According to r2SCAN+rVV10, Cs2Ag2SnTe4 in Fmm2 has an effective mass of electrons along the crystallographic b axis of 0.43 m₀, a m_e* along a of 0.46 m₀ and a c-axis electron effective mass of 0.48 m₀.
According to r2SCAN+rVV10, C₃H₅N₅ in P2₁/c has a conduction-band effective mass at 17° from the c axis of 6.0 m₀, a conduction-band effective mass 17° off the bc-plane normal of 14 m₀ and an effective mass of electrons along the crystallographic b axis of 16 m₀.
At the r2SCAN+rVV10 level, NaGa3Te5 in R32 shows a m_e* in the ab plane of 0.89 m₀ and a c-axis electron effective mass of 1.7 m₀.
According to r2SCAN meta-GGA, Al2SiO5 in Pnnm has a m_e* along a of 0.46 m₀, a c-axis electron effective mass of 0.47 m₀ and an effective mass of electrons along the crystallographic b axis of 0.49 m₀.
According to r2SCAN meta-GGA, Pu₂SeF₄ in R3̄m has a m_e* in the ab plane of 5.9 m₀ and a c-axis electron effective mass of 3.5 m₀.
At the r2SCAN+rVV10 level, C11H12OS2 in P-1 shows a m_e* (16° from [100]) of 3.1 m₀, an effective mass of electrons (4° from the normal to the a–c plane) of 9.6 m₀ and a conduction-band effective mass at 15° from the c axis of 15 m₀.
According to r2SCAN+rVV10, K₄HfS₄ in P1̄ has a conduction-band effective mass at 19° from [11̄1̄] of 0.50 m₀, a conduction-band effective mass at 9° from [110] of 0.59 m₀ and a conduction-band effective mass at 5° from [11̄1] of 0.67 m₀.
At the r2SCAN meta-GGA level, Ag₅SiO₄ in Pnnm shows a c-axis electron effective mass of 0.57 m₀, a m_e* along a of 0.62 m₀ and an effective mass of electrons along the crystallographic b axis of 0.75 m₀.
According to r2SCAN meta-GGA, Ag₂Mg₂TeO₆ in C2/m has a m_e* at 4° from the ab-plane normal of 0.42 m₀, an effective mass of electrons along the crystallographic b axis of 0.59 m₀ and a m_e* (4° from [100]) of 0.66 m₀.
At the r2SCAN+U+rVV10 level, KBiVBr₆ in P3̄1c shows a m_e* in the ab plane of 7.7 m₀ and a c-axis electron effective mass of 7.0 m₀.
At the r2SCAN meta-GGA level, TlAlF4 in P4/mmm shows a m_e* in the ab plane of 0.41 m₀ and a c-axis electron effective mass of 2.2 m₀.
At the r2SCAN+rVV10 level, PdCl4 in C2/c shows a m_e* at 11° from the ab-plane normal of 1.6 m₀, a m_e* (11° from [100]) of 6.5 m₀ and an effective mass of electrons along the crystallographic b axis of 9.8 m₀.
According to r2SCAN meta-GGA, LaCeSe2F2 in P4mm has a m_e* in the ab plane of 0.46 m₀ and a c-axis electron effective mass of 1.4 m₀.
According to r2SCAN+rVV10, LaAgI₄ in C2/m has an effective mass of electrons along the crystallographic b axis of 0.67 m₀ and a m_e* along a of 6.5 m₀.
According to r2SCAN+rVV10, C₃₄H₁₈O₂ in C2 has an effective mass of electrons along the crystallographic b axis of 4.0 m₀, a m_e* at 2° from the ab-plane normal of 19 m₀ and a m_e* (2° from [100]) of 43 m₀.
At the r2SCAN+rVV10 level, FeN₂F₂ in C2/m shows a m_e* along a of 23 m₀ and an effective mass of electrons along the crystallographic b axis of 35 m₀.